DFT results

cubic InSb (No. 216), (110) surface plane, bulk cleaved between layers separated by 2.32 Å, 18.5 Å slab with In and Sb in each terminating layer, 1×1 in-plane cell, outermost Sb after relaxation; DFT (r2SCAN); outward relaxation relative to the bulk-terminated position: 0.28 Å; in-plane displacement from the bulk position: 0.21 Å; net Bader charge: -0.42 e; nearest Sb–In separation: 2.818 Å